DFT results

* YAgS2 (space group Pnma): r²SCAN average Bader volume of Ag 20.9 Å³, average Bader volume of Y 14.5 Å³, average Bader volume of S 27.9 Å³
* Ba3Ca4Sn4 (space group Immm): r²SCAN occupation n_5p per Ba atom 6.0, occupied Ba 5p band center relative to the valence band maximum -13.99 eV, occupation n_5s per Sn atom 1.7, occupied Sn 5s band center relative to the valence band maximum -6.60 eV, occupation n_5p per Sn atom 4.3, occupied Sn 5p band center relative to the valence band maximum -1.16 eV
* MgCu4ZnGa2 (space group P4/mmm): r²SCAN Cu quadrupolar coupling constant CQ (absolute value) 0.393 MHz, highest ν_NQR(Cu) 0.206 MHz, zz component of the Zn electric-field-gradient tensor in its principal axis system 0.79 ×10²¹ V/m², electric field gradient asymmetry η at the zinc nucleus 0.00, Zn quadrupolar coupling constant CQ (absolute value) 2.32 MHz, highest ν_NQR(Zn) 0.696 MHz
* LiAgCo2F8 (space group Cmmm): r²SCAN+U spacing between the uppermost valence band and the next one of like spin 0.19 eV